{"formula": "cubic boron nitride", "case": "Be-C pair (BeB–CN), in the q = 0 charge state", "xc": "DFT (r2SCAN)", "remark": "such values missed their lab check, which had only other elements", "initial-state B 1s BE shift vs. the perfect crystal (avg. of 3 atoms, 2.0 Å from defect center) [eV]": -0.63, "initial-state B 1s BE shift vs. the perfect crystal (avg. of 2 atoms, 2.7 Å from defect center) [eV]": -0.18, "initial-state B 1s BE shift vs. the perfect crystal (avg. of 3 atoms, 3.2 Å from defect center) [eV]": 0.05}
{"formula": "amorphous In-Ga mixed oxide with a molar In-to-Ga ratio of 2:1", "case": "nearest metal to an H on metal at an O vacancy holding two H (charge +2)", "xc": "HSE06 ΔSCF on r2SCAN geometries", "remark": "not checked against measurements; a learned potential made the glass; some sites include a lasting rearrangement of the glass", "1σ width of the Ga 2p core-level shift (CLS) distribution for the 5 sites where that species is Ga [eV]": 0.25}
{"formula": "O₃ on anatase TiO₂(001) after fluorination, bearing 4.7 terminal F per square nanometre", "case": "adsorbed as the whole molecule, 0.78 per square nanometre", "xc": "r2SCAN+rVV10", "remark": "the real surface's reconstruction is left out", "shortest bond from adsorbate O to surface Ti [Å]": 2.54, "largest O-O bond length change upon adsorption [Å]": 0.005}
{"formula": "bare W(110)", "case": "band of the skeletal bend at C bonded to three C and Ru (the 2nd highest in wavenumber of 3 such; 2 modes per cell) at the reacting site after the step Ru(dmbd)(CO)3 → Ru(dmbd)(CO)2* + CO* (dmbd = 2,3-dimethylbutadiene), 1.1 nm² cell", "xc": "rev-vdW-DF2", "remark": "not checked against measurements; the product may have lower forms", "absolute IR intensity A per cell (E-field perpendicular to the surface) [km/mol]": 0.2}
{"formula": "amorphous In-Ga-Zn oxide (In:Ga:Zn = 1:2:1)", "case": "In atom (bonded to 4 O; to 6 O without the defect; 3.22 Å from the defect) at interstitial H (charge -1; as H on metal; nearest metals Zn at 1.6 Å, Ga at 1.8 Å, Ga at 2.6 Å, Ga at 3.2 Å and In at 3.2 Å)", "xc": "DFT (r2SCAN)", "remark": "not checked against measurements; a learned potential made the glass; usually not the lowest form at this charge; includes a lasting rearrangement of the glass; without the cell's charged background, about 0.2 eV higher per unit of positive charge; with the core hole its sign may differ", "In 1s XPS binding energy shift (initial-state approximation) referenced to the mean of all In sites in the defect-free film [eV]": 0.11, "In 1s binding energy shift without final-state effects, relative to the same atom in the absence of the defect [eV]": 0.02}
{"formula": "diffusion of the pair of substitutional Si and a vacancy on Rh sites along the Σ5 (310)[001] symmetric tilt grain boundary in CsCl-type RhAl", "xc": "DFT-PBEsol", "remark": "not checked against measurements", "migration energy along [001] [eV]": 1.49}
{"formula": "hydroxylated alpha-phase Al₂O₃ (1-102) carrying terminal OH at 4.1 nm⁻² and bridging OH at 4.1 nm⁻²", "case": "ordered monolayer of the aminosilane C22H49NSi (O-H* + R-SiMe2(NMe2) → O-SiMe2R* + HNMe2, R = octadecyl), molecules packed at 2.05 per nm², 1 to a cell", "xc": "rev-vdW-DF2", "remark": "this kind of calculation missed its lab check", "monolayer height, measured from the uncoated surface's highest atom to the molecules' highest atom with H omitted [Å]": 10.7}
{"formula": "bare Mo(110) slab", "case": "one impact of a neutral 75 eV Ar atom, normally incident on a substrate at 0 K, aimed 0.1 Å off the outermost molybdenum atom, along a line 0.10 Å from top-layer molybdenum and 1.47 Å from molybdenum 2.1 Å beneath the top", "xc": "r2SCAN+rVV10 on r2SCAN geometries", "remark": "not checked against measurements; a longer run might end differently; not converged with the k-mesh; one trajectory, not a mean", "ΔE from the pre-impact slab and free projectile to the relaxed slab and everything that left it, at rest [eV]": 3.08}